monoclinic AgPtO$_{2}$ in C2/m, Rh$_{Pt}$ center, 1 out of 6
functional: HSE
computed widest gap near the Fermi level: 1.017 eV
computed gap between filled and empty levels: 0.000 eV

orthorhombic Sn$_{3}$Co$_{2}$V in Cmmm
functional: PBEsol+DMFT
largest lasting moment of a d shell in the paramagnet: 1.351 μB
largest instantaneous moment of a d shell: 2.309 μB
mass enhancement of the quasiparticles: 2.093

Ge2SiC in Pm, neutral C interstitial, 24-atom cell
functional: r²SCAN+D3(BJ)+SOC
density of states within about 0.4 eV of the Fermi level: 0.104 states/eV per atom

orthorhombic HfLi$_{2}$Cs$_{2}$Se$_{4}$ in C222, Sr$_{Cs}$ center, 1 out of 8
functional: r²SCAN+D3(BJ)
net spin moment of the cell: 1 μB
largest spin moment on one atom: 0.150 μB

AgBF4 in Cmcm, Br substituting for F (site 1 of 2), 1 in 24
functional: r²SCAN
lattice constant a: 6.993 Å
lattice constant b: 6.504 Å
lattice constant c: 7.268 Å
mean distance from the doped site to its nearest neighbour: 2.094 Å
change in volume per atom: 3.858 %

monoclinic Ta$_{2}$Nb$_{3}$Ti$_{2}$C$_{7}$ in Cm
functional: vdW-DF-cx
density of states within about 0.4 eV of the Fermi level: 0.338 states/eV per atom

hexagonal Rh$_{6}$BaGe$_{4}$ in P$\bar{6}$m2, B$_{i}^{×}$ center, supercell size: 33 atoms
functional: LDA
density of states within about 0.4 eV of the Fermi level: 0.396 states/eV per atom

rhombohedral Ga$_{4}$NiCo$_{2}$Ir in R$\bar{3}$m, (10$\bar{1}$0) face, thickness t = 3.6 Å
functional: vdW-DF-C09
remark: doubtful: it includes the strain energy of another functional's geometry
surface energy: 2.15 J/m2

monoclinic Zn$_{2}$MgO$_{3}$ in Cc, (010) face, thickness t = 4.8 Å
functional: GGA-PBEsol
ionization energy: 5.42 eV

YSc5N6 in P4/mmm, neutral Sc vacancy (site 2 of 3), 48-atom cell, from the pure elements
functional: HSE
remark: doubtful: it includes the strain energy of another functional's geometry
formation energy: 11.22 eV

MgScZn3 in Cmcm
functional: MACE-MPA-0 (machine-learned potential)
shear modulus (Hill average): 39.19 GPa
Young's modulus (Hill average): 97.21 GPa
Poisson's ratio (Hill average): 0.240
longitudinal speed of sound in a polycrystal: 4.802 km/s
transverse speed of sound in a polycrystal: 2.808 km/s
elastic Debye temperature: 355.5 K

wurtzite CdO in P63mc, (11-20) surface, 5.4 Å film
functional: HSEsol
computed band gap: 2.06 eV
expt.: bulk CdO (rock-salt, Fm-3m): band gap = 0.8 eV (298 K, indirect)

tetragonal Bi$_{2}$CaSr$_{4}$O$_{2}$ in P4/mmm
functional: SevenNet-0 (machine-learned potential)
volume: 28.8 Å³/atom

cubic TiCu$_{3}$LiTe$_{4}$ in P$\bar{4}$3m, v$_{Te}^{×}$ center, pure-element reservoirs, 36-atom supercell
functional: r²SCAN
formation energy: 3.83 eV

W2B3 in Imm2, (100) surface, 6.1 Å film
functional: GGA-PBEsol
surface energy: 3.73 J/m2

tetragonal Ti$_{3}$NbHfC$_{5}$ in I4mm, (110) face, thickness t = 6.6 Å
functional: GGA-PBEsol
surface energy: 1.76 J/m2

CuTiGe in P63mc
functional: HSE
density of states within about 0.2 eV of the Fermi level: 0.297 states/eV per atom

Ti2CrCo in P4/mmm, (110) surface, 8.4 Å film
functional: GGA-PBEsol
net magnetic moment: 0.41 μB/atom

Ca2RhGeSn in C2/m, neutral Ca vacancy (6-fold site), 30-atom cell, from the pure elements
functional: r²SCAN
formation energy: 2.58 eV

orthorhombic Co$_{2}$Ca$_{2}$BC in Imma
functional: OFR2
density of states within about 0.4 eV of the Fermi level: 0.490 states/eV per atom

La2RhPtP2 in P-6m2, (11-20) surface, 6.2 Å film
functional: r²SCAN+D3(BJ)
surface energy: 1.64 J/m2

trigonal Cd$_{5}$MgS$_{4}$Te$_{2}$ in P3m1, Br$_{Te}$ center (next to 4 Cd), 1 out of 8
functional: HSE
computed widest gap near the Fermi level: 1.317 eV
computed gap between filled and empty levels: 0.000 eV

Y3LuAs2SbBi in Pm
functional: r²SCAN
density: 7.057 g/cm³
mean distance to the nearest neighbour: 2.951 Å
lattice constant a: 7.328 Å
lattice constant b: 4.230 Å
lattice constant c: 7.416 Å
β of the conventional cell: 109.2 °

tetragonal CdLi$_{2}$SiS$_{4}$ in I$\bar{4}$, (100) face, thickness t = 8.4 Å
functional: GGA-PBEsol
electron affinity: 2.99 eV